Computed values

Q: What does optB88-vdW//r2SCAN+rVV10 give for the reaction [C4H9S]* + Zr(NMe2)4 → NMe2* + [C4H9S]Zr(NMe2)3 (Zr(NMe2)4 = tetrakis(dimethylamido)zirconium) at a full inhibitor layer of butanethiol (bound by BuSH → C4H9S* + ½ H2; 5.6 per nm²), less one molecule per cell, on clean TiN(100) (1.78 nm² of surface per supercell) (remark: not checked against measurements; a higher saddle may lie on the way; from a constrained structure, not a true saddle; the reference layer relaxed to a lower form)?
A: The transition-state energy referenced to the reactants at infinite separation is 2.55 eV.

Q: What does r2SCAN+rVV10//rev-vdW-DF2 give for the reaction Ni(iPr-dad)* + O* → Ni(CH3CH(CH3)NCHCHNC(CH3)CH3)* + OH* on Ni(111) (iPr-dad: 1,4-diisopropyl-1,4-diazabutadiene) (remark: this method puts whole depositions too far uphill)?
A: The surface reaction energy ΔE, each adsorbate in its own cell is -0.15 eV.

Q: What does LDA give for wurtzite Al0.83Sc0.17N with Gd on 16.7% of the cation sites (stress-free, one quasi-random Al32Sc8Gd8N48 cell, uniform polarization reversal through the layered hexagonal structure) (remark: not checked against measurements)?
A: The ferroelectric switching barrier is 131.8 meV per formula unit and the total energy change on polarization reversal with the dopant configuration frozen is -12.3 meV per formula unit.

Q: What does r2SCAN give for wurtzite AlN with B on 2.08% of the cation sites (stress-free, one quasi-random Al47BN48 cell) (remark: the same calculation in r2SCAN+rVV10 missed its lab check)?
A: The thickness-extensional coupling factor squared, k_t² is 6.1 %.

Task: estimate the rev-vdW-DF2 result for TaCl5/Cu(111), clean surface (associative (non-dissociative) adsorption at 1.14 nm⁻²).
Answer: shortest bond from adsorbate Ta to surface Cu 2.60 Å

Q: What does PBEsol give for P dopant at the coincident-lattice interphase boundary between Cu(111) and body-centred cubic Ta(110) (interfacial solute density of one atom per 0.78 nm², 14:10 surface cells in coincidence at 10.2°, tantalum layer strained by 3.1% and -2.7%) (remark: not checked against measurements; an idealized interface, with no sites tried inside the Ta)?
A: The ΔE_seg for the most stable segregation site, bulk Cu substitutional reference (negative = attractive) is -0.66 eV.

Task: estimate the ωB97M-V//ωB97X-D3(BJ) result for the gas-phase dissociative electron attachment e⁻ + Nb(NtBu)(NEt2) → Nb(NEt2)⁻ + NtBu (remark: not checked against measurements; a ground state's spin is unsure).
Answer: thermochemical threshold at 0 K 4.46 eV

Task: estimate the ωB97M-V//ωB97X-D3(BJ) result for the gas-phase dissociation SnH2(vinyl) → SnH(vinyl) + H (remark: not checked against measurements).
Answer: BDE at 0 K 1.93 eV